Relaxed structures from a DFT study of a Si dangling bond (backed by three C) near the interface of Al2O3 on 4H-SiC(0001)

They can include metastable forms and reference structures, such as a clean host or a free molecule. Learned potentials proposed many of the starting structures, and made any amorphous part.

A reaction's end (Al50C75H6O81Si75), relaxed in HSE06:
287
Lattice="11.0974 0 0 -0.4268 11.0892 0 0.2194 0.2714 24.2736" pbc="T T T"
C 8.166 0.785 0.126
C 10.316 3.071 0.224
C 7.304 3.735 0.216
C 4.272 4.427 0.182
C 6.475 6.644 0.228
C 0.426 8.196 0.21
C 5.576 9.615 0.185
C 0.046 0.078 0.289
C 5.164 1.506 0.32
C 3.42 7.506 0.279
C 8.668 8.9 0.255
C 2.578 10.468 0.273
C 2.206 2.326 0.372
C 1.281 5.224 0.369
C 9.451 5.966 0.429
Si 6.474 0.253 0.808
Si 8.597 2.509 0.793
Si 5.598 3.259 0.848
Si 4.729 6.18 0.771
Si 6.884 8.389 0.795
Si 0.45 1.828 0.883
Si 7.722 5.437 0.905
Si 1.694 7.004 0.869
Si 3.911 9.2 0.905
Si 0.865 9.887 0.886
Si 8.99 10.669 0.857
Si 3.48 1.061 0.986
Si 2.626 4.044 1.004
Si 9.904 7.688 0.99
Si 10.697 4.728 1.056
C 6.461 0.286 2.725
C 8.593 2.511 2.724
C 4.728 6.215 2.707
C 6.899 8.427 2.713
C 3.465 1.048 2.829
C 0.484 1.792 2.777
C 5.596 3.259 2.752
C 2.611 4.015 2.849
C 7.726 5.46 2.79
C 1.743 6.957 2.774
C 9.874 7.695 2.843
C 3.883 9.196 2.778
C 0.908 9.914 2.776
C 9.015 10.656 2.755
C 10.712 4.73 2.885
Si 1.749 0.547 3.417
Si 9.863 1.292 3.391
Si 6.886 2.017 3.362
Si 3.906 2.779 3.435
Si 8.99 4.224 3.43
Si 6.011 4.987 3.386
Si 3.04 5.749 3.415
Si 8.153 7.194 3.405
Si 5.178 7.939 3.356
Si 2.181 8.68 3.409
Si 10.293 9.43 3.415
Si 7.308 10.151 3.374
Si 4.336 10.901 3.414
Si 0.904 3.5 3.46
Si 0.055 6.468 3.459
C 1.756 0.546 5.304
C 9.867 1.292 5.29
C 6.879 2.02 5.269
C 3.898 2.77 5.317
C 0.909 3.5 5.334
C 9.004 4.236 5.315
C 6.017 4.989 5.284
C 3.041 5.733 5.308
C 0.055 6.463 5.334
C 8.154 7.202 5.295
C 5.173 7.941 5.265
C 2.186 8.677 5.3
C 10.295 9.43 5.301
C 7.304 10.153 5.272
C 4.321 10.9 5.301
Si 6.456 0.296 5.909
Si 3.464 1.042 5.926
Si 0.478 1.774 5.933
Si 8.577 2.512 5.919
Si 5.612 3.261 5.912
Si 2.617 4.003 5.938
Si 10.718 4.734 5.941
Si 7.727 5.478 5.918
Si 4.749 6.224 5.918
Si 1.762 6.955 5.942
Si 9.864 7.702 5.923
Si 6.874 8.434 5.912
Si 3.895 9.171 5.919
Si 0.909 9.907 5.924
Si 9.006 10.655 5.909
C 6.445 0.293 7.795
C 3.463 1.046 7.812
C 0.482 1.77 7.817
C 8.574 2.512 7.805
C 5.618 3.265 7.797
C 2.619 3.998 7.825
C 10.722 4.732 7.822
C 7.74 5.485 7.798
C 4.752 6.225 7.804
C 1.762 6.946 7.825
C 9.867 7.703 7.8
C 6.872 8.434 7.798
C 3.89 9.174 7.814
C 0.914 9.898 7.804
C 9.002 10.653 7.79
Si 8.14 0.785 8.432
Si 5.178 1.538 8.421
Si 10.283 2.998 8.424
Si 7.321 3.775 8.443
Si 4.338 4.495 8.423
Si 9.444 5.983 8.439
Si 6.465 6.708 8.445
Si 3.468 7.449 8.45
Si 0.477 8.174 8.444
Si 8.577 8.927 8.43
Si 10.72 11.118 8.411
Si 2.19 2.275 8.457
Si 1.334 5.223 8.459
Si 5.597 9.659 8.453
Si 2.612 10.414 8.45
C 8.115 0.778 10.329
C 5.176 1.555 10.293
C 10.268 2.981 10.3
C 4.351 4.491 10.305
C 9.467 5.998 10.312
C 6.476 6.702 10.326
C 3.459 7.444 10.347
C 0.486 8.16 10.336
C 8.572 8.93 10.306
C 10.718 11.09 10.276
C 2.183 2.287 10.39
C 7.337 3.799 10.354
C 1.335 5.207 10.368
C 5.586 9.651 10.358
C 2.61 10.432 10.357
Si 0.438 1.725 10.865
Si 8.556 2.499 10.891
Si 5.642 3.271 10.895
Si 2.657 4.028 10.935
Si 10.692 4.716 10.931
Si 4.776 6.222 10.929
Si 0.904 9.879 10.939
Si 8.994 10.646 10.894
Si 6.398 0.29 10.974
Si 3.489 1.078 10.972
Si 7.795 5.543 11.026
Si 1.756 6.926 10.968
Si 9.86 7.723 10.954
Si 6.877 8.418 10.988
Si 3.876 9.168 10.951
H 0.301 1.524 12.315
H 4.765 6.202 12.417
O 10.579 4.622 12.518
O 9.07 10.726 12.528
O 6.157 0.332 12.599
O 3.638 1.199 12.649
O 8.444 2.438 12.554
O 5.672 3.218 12.569
O 2.94 4.149 12.597
O 1.835 6.897 12.631
O 9.751 7.901 12.606
O 6.916 8.278 12.585
O 3.741 9.266 12.603
O 0.877 9.689 12.582
O 8.014 5.707 12.655
H 0.922 3.241 13.087
H 1.418 2.693 13.181
Al 4.129 3.012 13.54
Al 4.226 10.841 13.469
Al 8.118 7.427 13.551
Al 9.555 1.05 13.737
Al 9.352 4.108 13.675
Al 2.019 8.511 13.663
Al 10.154 9.449 13.672
Al 6.929 2.378 13.761
Al 2.581 5.456 13.947
O 10.264 2.619 14.21
O 10.455 11.122 14.409
O 7.946 1.026 14.591
O 5.174 2.018 14.637
O 7.736 3.793 14.588
O 8.704 8.899 14.611
O 2.718 10.136 14.596
O 3.963 4.435 14.749
O 2.881 7.11 14.728
O 0.485 8.83 14.779
Al 1.055 10.992 14.913
O 1.996 1.6 15.022
O 1.288 4.559 14.974
O 9.773 5.243 15.046
Al 0.705 2.779 15.067
O 5.119 10.527 15.149
O 7.624 6.826 15.235
Al 7.96 5.151 15.729
Al 6.675 11.204 15.786
Al 0.146 5.489 15.982
Al 3.805 9.636 16.075
Al 4.729 1.383 16.221
Al 8.147 8.388 16.217
Al 4.448 4.405 16.44
Al 2.832 7.179 16.487
O 0.965 6.907 16.603
Al 0.362 8.629 16.611
O 10.95 2.407 16.664
O 0.543 10.646 16.657
O 6.232 4.391 16.777
O 4.522 8.028 16.826
O 6.389 1.395 16.895
O 2.3 8.895 16.858
O 7.357 10.023 16.89
O 3.454 11.139 17.037
O 4.051 2.781 17.134
O 9.695 8.457 17.16
O 8.893 5.081 17.316
O 3.249 5.551 17.274
Al 0.222 0.95 17.568
O 0.345 4.721 17.645
Al 6.84 2.953 17.703
O 7.284 7.455 17.71
Al 10.036 3.581 17.766
Al 1.905 10.444 17.873
O 8.521 2.644 18.101
Al 5.624 7.793 18.203
O 1.829 1.095 18.392
Al 1.881 5.166 18.422
Al 8.636 6.488 18.36
Al 3.272 2.102 18.565
O 0.575 9.055 18.642
O 9.641 11.241 18.55
Al 7.128 10.32 18.682
O 5.547 9.49 18.892
Al 9.895 9.064 18.988
O 2.374 3.548 19.2
O 10.618 2.636 19.258
Al 9.141 1.474 19.408
O 6.153 3.465 19.368
O 9.813 7.24 19.428
O 2.693 9.992 19.358
O 4.592 1.188 19.487
O 5.357 6.465 19.515
O 7.365 0.818 19.553
O 8.188 9.306 19.616
O 1.696 6.43 19.69
Al 4.305 10.469 19.678
O 8.127 5.517 19.764
Al 1.778 8.416 19.848
Al 6.471 5.121 19.946
Al 1.01 2.835 20.119
Al 5.91 2.052 20.459
O 3.376 8.124 20.618
Al 9.424 6.289 20.927
O 10.203 9.697 20.967
O 1.51 1.368 21.058
Al 4.426 6.888 21.062
O 9.609 1.157 21.21
O 0.685 4.176 21.202
Al 1.504 5.809 21.433
Al 8.512 9.187 21.416
O 4.507 10.321 21.442
Al 11.145 0.264 21.5
O 1.366 9.082 21.531
O 4.417 2.553 21.616
O 3.423 5.469 21.611
O 11.018 6.839 21.738
O 8.276 7.398 21.715
O 7.199 2.339 21.794
O 6.445 5.146 21.784
O 5.725 7.872 21.86
O 9.245 4.693 22.017
Al 3.024 9.327 22.048
O 7.261 10.356 21.974
Al 2.982 1.441 22.135
Al 8.25 0.94 22.384
Al 7.655 3.956 22.522
Al -0.014 8.524 22.532
Al 5.745 9.59 22.494
Al 3.938 4.062 22.625
Al 6.883 6.782 22.574
Al 10.839 4.215 22.74
O 2.755 10.961 23.047
O 3.531 8.056 23.143
O 9.353 9.136 23.132
O 0.379 0.33 23.151
O 2.608 2.812 23.193
O 1.225 5.262 23.231
H 5.358 1.773 23.5
H 9.723 6.285 23.615
